tellurium in #65, (100) surface, 4.5 Å film | optB88-vdW (remark: doubtful) | electronic DOS in a window of about ±0.2 eV centered on the Fermi energy 1.189 states/eV per atom
Mo2W in #69, (100) surface, 4.7 Å film | PBEsol | electronic DOS in a window of about ±0.2 eV centered on the Fermi energy 1.581 states/eV per atom
AuLiAsCl in #59 | PBE+D3(BJ) (remark: doubtful: the k-mesh, or the interpolation on it, may be too coarse) | electronic DOS in a window of about ±0.2 eV centered on the Fermi energy 0.162 states/eV per atom
W2GeSi3 in Amm2, (010) surface, 6.9 Å film | r2SCAN | electronic DOS in a window of about ±0.2 eV centered on the Fermi energy 0.574 states/eV per atom
FeB-type TiSi in Pnma, (001) surface, 9.9 Å film | PBE | electronic DOS in a window of about ±0.2 eV centered on the Fermi energy 0.834 states/eV per atom
murashkoite (iron monophosphide), (100) surface, 10.2 Å film | AM05 (remark: not the ground state) | electronic DOS in a window of about ±0.2 eV centered on the Fermi energy 0.783 states/eV per atom | spin polarization ratio near the Fermi energy -22.95 % | largest on-site spin moment 1.143 μB
NbTa2CN2 in #38 | LDA | electronic DOS in a window of about ±0.2 eV centered on the Fermi energy 0.234 states/eV per atom
TaSiC2 in #156, (11-20) surface, 8.0 Å film | PBE | electronic DOS in a window of about ±0.2 eV centered on the Fermi energy 0.245 states/eV per atom
MnP-type nickel monosilicide in #62, (001) surface, 11.3 Å film | r2SCAN+rVV10 | electronic DOS in a window of about ±0.2 eV centered on the Fermi energy 0.380 states/eV per atom
PtTiSe2Te2 in #6 | LDA | electronic DOS in a window of about ±0.2 eV centered on the Fermi energy 0.253 states/eV per atom
tantalum hemicarbide, slab cut parallel to the (11-20) plane, about 8 Å thick, with Hf for the outermost Ta | r2SCAN | electronic DOS in a window of about ±0.2 eV centered on the Fermi energy 0.824 states/eV per atom
CoBi2Se4 in R-3m, sheet, 2 layers | rev-vdW-DF2 | electronic DOS in a window of about ±0.2 eV centered on the Fermi energy 0.355 states/eV per atom | spin polarization ratio near the Fermi energy 79.30 % | largest on-site spin moment 0.869 μB
Ga2TaScAs2 in #22, (110) surface, 8.8 Å film | PBEsol | electronic DOS in a window of about ±0.2 eV centered on the Fermi energy 0.306 states/eV per atom
rock-salt scandium monosulfide, (110) surface, 7.3 Å film | optB86b-vdW | electronic DOS in a window of about ±0.2 eV centered on the Fermi energy 0.627 states/eV per atom
ReMo4 in #12, (100) surface, 12.7 Å film | PBEsol | electronic DOS in a window of about ±0.2 eV centered on the Fermi energy 0.843 states/eV per atom
FeCo in #187, (11-20) surface, 4.9 Å film | PBE (remark: doubtful) | electronic DOS in a window of about ±0.2 eV centered on the Fermi energy 2.812 states/eV per atom
tantalum monocarbide, slab cut parallel to the (001) plane, about 11 Å thick, with Zr for the outermost Ta | PBEsol | electronic DOS in a window of about ±0.2 eV centered on the Fermi energy 0.334 states/eV per atom
Zn, (0001) film, about 7 Å thick, with Al for the outermost Zn | RPBE | electronic DOS in a window of about ±0.2 eV centered on the Fermi energy 0.514 states/eV per atom
CuCoSi4 in #166, (11-20) surface, 5.8 Å film | PBEsol | electronic DOS in a window of about ±0.2 eV centered on the Fermi energy 0.512 states/eV per atom
α-zirconium in #194 | optB88-vdW | electronic DOS in a window of about ±0.2 eV centered on the Fermi energy 1.024 states/eV per atom
barium monosilicide, slab cut parallel to the (100) plane, about 8 Å thick, with Ca for the outermost Ba | PBEsol | electronic DOS in a window of about ±0.2 eV centered on the Fermi energy 0.654 states/eV per atom
Co2AsI in #187, (11-20) surface, 7.2 Å film | BLYP | electronic DOS in a window of about ±0.2 eV centered on the Fermi energy 1.224 states/eV per atom
NbWO4, (100) film, about 11 Å thick ({110} on the underlying tetragonal axes), with S for the outermost O | PBE | electronic DOS in a window of about ±0.2 eV centered on the Fermi energy 0.538 states/eV per atom
ordered Zr0.5Ti0.5Si in #31 | PBE | electronic DOS in a window of about ±0.2 eV centered on the Fermi energy 0.306 states/eV per atom
NiCo2 in #164, (0001) surface, 12.0 Å film | vdW-DF2 | electronic DOS in a window of about ±0.2 eV centered on the Fermi energy 1.165 states/eV per atom | spin polarization ratio near the Fermi energy -74.79 % | largest on-site spin moment 1.703 μB
LuNi2B2C in I4/mmm, (100) surface, 5.1 Å film | r2SCAN | electronic DOS in a window of about ±0.2 eV centered on the Fermi energy 0.496 states/eV per atom
C40 niobium disilicide in #180 | PBEsol | electronic DOS in a window of about ±0.2 eV centered on the Fermi energy 0.368 states/eV per atom
Ga3PtY in #119, (100) surface, 4.1 Å film | PBEsol | electronic DOS in a window of about ±0.2 eV centered on the Fermi energy 0.720 states/eV per atom
Al2CuAg, slab cut parallel to the (110) plane, about 8 Å thick, with Pd for the outermost Ag | PBE (remark: doubtful) | electronic DOS in a window of about ±0.2 eV centered on the Fermi energy 0.327 states/eV per atom
VScGe4 in #22 | PBE | electronic DOS in a window of about ±0.2 eV centered on the Fermi energy 0.448 states/eV per atom
Tl in Im-3m, (111) surface, 9.2 Å film | PBEsol (remark: doubtful) | electronic DOS in a window of about ±0.2 eV centered on the Fermi energy 0.259 states/eV per atom
Cu2Co3 in #71, (001) surface, 19.0 Å film | r2SCAN | electronic DOS in a window of about ±0.2 eV centered on the Fermi energy 0.806 states/eV per atom | spin polarization ratio near the Fermi energy -65.41 % | largest on-site spin moment 1.905 μB